## AgCuSnSe3 (Cm), +1.5% uniaxial strain along [100]
r2SCAN meta-GGA results
remark: doubtful
density of states within about 0.2 eV of the Fermi energy: 0.048 states/eV per atom

## CN<sub>4</sub>Zr<sub>5</sub> (R-3m, no. 166), pressure: 2 GPa
DFT (PBEsol) results
density of states within about 0.2 eV of the Fermi energy: 0.324 states/eV per atom

## ilmenite TiFeO3 (R-3), +1.2% biaxial strain in the (0001) plane
DFT-LDA results
density of states within about 0.2 eV of the Fermi energy: 0.362 states/eV per atom
spin polarisation near the Fermi level: -100 %
maximum site-projected spin moment: 3.666 μ_B
total energy per atom referenced to zero strain: 3.386 meV per atom
average in-plane normal stress (+ tensile, − compressive): 4.597 GPa
measured: unstrained TiFeO3 (R-3): ordered moment = 4 μB (for Fe, approximate, neutron diffraction)

## CoPdSn<sub>4</sub> (P4/mmm, no. 123), with the lattice vectors of CoNiSn<sub>4</sub>
DFT (PBE) results
density of states within about 0.2 eV of the Fermi energy: 0.362 states/eV per atom

## RhAl (Pm-3m), on the lattice of RhIn
DFT (PBE) results
density of states within about 0.2 eV of the Fermi energy: 0.420 states/eV per atom
average v<sub>F</sub>: 3.831 10⁵ m/s

## BiI (Fm-3m)
r2SCAN+D3(BJ) results
density of states within about 0.2 eV of the Fermi energy: 0.809 states/eV per atom
average v<sub>F</sub>: 11.09 10⁵ m/s

## NiPdPtRu<sub>3</sub> (Pmm2, no. 25), (001) plane strained biaxially by -1%
DFT-LDA results
density of states within about 0.2 eV of the Fermi energy: 1.458 states/eV per atom

## FeCoPt2B4 (Pm)
r2SCAN meta-GGA results
remark: doubtful: the average over energy may be far from the value at the Fermi level itself, and can even change the other way
density of states within about 0.2 eV of the Fermi energy: 0.215 states/eV per atom

## SiV (Amm2, no. 38), +1% uniaxial deformation along [001]
DFT (PBEsol) results
density of states within about 0.2 eV of the Fermi energy: 0.562 states/eV per atom
average v<sub>F</sub>: 4.462 10⁵ m/s

## AsSb (R3m, no. 160)
DFT (PBE) results
remark: doubtful
density of states within about 0.2 eV of the Fermi energy: 0.048 states/eV per atom

## AlNPTl (P3m1, no. 156)
r2SCAN+rVV10 results
density of states within about 0.2 eV of the Fermi energy: 0.423 states/eV per atom
average v<sub>F</sub>: 5.454 10⁵ m/s

## BaBi<sub>4</sub>Pd<sub>4</sub>Sr (C2/m, no. 12)
DFT (PBE) results
density of states within about 0.2 eV of the Fermi energy: 0.523 states/eV per atom

## Au<sub>2</sub>SnTe<sub>4</sub>Zn (I-42m, no. 121)
DFT (PBEsol) results
density of states within about 0.2 eV of the Fermi energy: 0.198 states/eV per atom

## Hf2Ta (P-3m1)
r2SCAN meta-GGA results
density of states within about 0.2 eV of the Fermi energy: 1.198 states/eV per atom

## GeSiTaTi (Pmm2, no. 25), (010) plane strained biaxially by +0.8%
DFT (PBE) results
density of states within about 0.2 eV of the Fermi energy: 0.492 states/eV per atom

## Ge<sub>2</sub>HfSi<sub>2</sub>Ti (F222, no. 22)
r2SCAN meta-GGA results
density of states within about 0.2 eV of the Fermi energy: 0.329 states/eV per atom

## GeS<sub>4</sub>Sb<sub>2</sub>, two-dimensional (2D) nanosheet, with the lattice vectors of GeSb<sub>2</sub>Se<sub>4</sub>
rev-vdW-DF2 results
remark: doubtful
density of states within about 0.2 eV of the Fermi energy: 0.137 states/eV per atom

## Zr2CrN3 (P-6m2), at 4 GPa
DFT-LDA results
density of states within about 0.2 eV of the Fermi energy: 0.467 states/eV per atom

## A15 V3Sn (Pm-3n)
r2SCAN meta-GGA results
density of states within about 0.2 eV of the Fermi energy: 1.268 states/eV per atom

## ordered Sn<sub>0.5</sub>Ge<sub>0.5</sub> (P6<sub>3</sub>mc, no. 186)
DFT-LDA results
density of states within about 0.2 eV of the Fermi energy: 0.027 states/eV per atom

## As<sub>2</sub>LiMnSr (I-4m2, no. 119)
WC results
density of states within about 0.2 eV of the Fermi energy: 0.323 states/eV per atom
spin polarisation near the Fermi level: 21.87 %
maximum site-projected spin moment: 3.397 μ_B

## As<sub>2</sub>NaSn<sub>2</sub> (R-3m, no. 166), -1.2% uniaxial deformation along [1-100]
DFT (PBEsol) results
density of states within about 0.2 eV of the Fermi energy: 0.307 states/eV per atom
total energy per atom referenced to zero strain: 0.795 meV per atom
stress along the uniaxial loading direction (positive for tension): -0.818 GPa

## InO<sub>3</sub>Ti (Pm-3m, no. 221), with the lattice vectors of LaTiO<sub>3</sub>
DFT (PBEsol) results
density of states within about 0.2 eV of the Fermi energy: 0.268 states/eV per atom

## CoCuNi (I4mm, no. 107), +0.5% uniaxial deformation along [110]
DFT (PBEsol) results
density of states within about 0.2 eV of the Fermi energy: 0.871 states/eV per atom
average v<sub>F</sub>: 3.246 10⁵ m/s
spin polarisation near the Fermi level: -63.71 %
maximum site-projected spin moment: 1.668 μ_B
total energy per atom referenced to zero strain: 0.133 meV per atom
stress along the uniaxial loading direction (positive for tension): 0.776 GPa